## Nb3Au2 in I4/mmm
phonons alone in PBEsol, at 300 K results
electron mean free path λ (300 K): 5.6 nm

## MgOsSi in P4/nmm
phonons alone in PBEsol, at 300 K results
electron mean free path λ (300 K): 9.4 nm

## Zr2Be2GeSi in P-6m2
phonons alone in PBEsol, at 300 K results
electron mean free path λ (300 K): 35.5 nm

## VSiAs in P4/nmm
phonons alone in PBEsol, at 300 K results
electron mean free path λ (300 K): 17.0 nm

## Li2PdAg2 in R-3m
phonons alone in PBEsol, at 300 K results
electron mean free path λ (300 K): 31.2 nm

## MgRu2P2 in I4/mmm
phonons alone in PBEsol, at 300 K results
electron mean free path λ (300 K): 7.8 nm

## Y3InN in Pm-3m
phonons alone in r²SCAN, at 300 K results
electron mean free path λ (300 K): 9.6 nm

## fluorite-type niobium dihydride
phonons alone in PBEsol, at 300 K results
electron mean free path λ (300 K): 7.5 nm

## ZrNbCAs in P-3m1
phonons alone in PBEsol, at 300 K results
electron mean free path λ (300 K): 18.6 nm

## ThRu2Si2 in I4/mmm
phonons alone in PBEsol, at 300 K results
electron mean free path λ (300 K): 7.9 nm

## Ta2Os in I4/mmm
phonons alone in PBEsol, at 300 K results
electron mean free path λ (300 K): 5.5 nm

## CaCu2Zn3 in P6/mmm
phonons alone in PBEsol, at 300 K results
electron mean free path λ (300 K): 12.1 nm

## Cs2PtHgCd in Immm
phonons alone in PBEsol, at 300 K results
electron mean free path λ (300 K): 10.3 nm

## Pt2CuZn in Fm-3m
phonons alone in r²SCAN, at 300 K results
electron mean free path λ (300 K): 62.4 nm

## ScWTcOs in P4/nmm
phonons alone in r²SCAN, at 300 K results
electron mean free path λ (300 K): 40.5 nm

## Li2Ag3 in R-3m
phonons alone in r²SCAN, at 300 K results
electron mean free path λ (300 K): 18.8 nm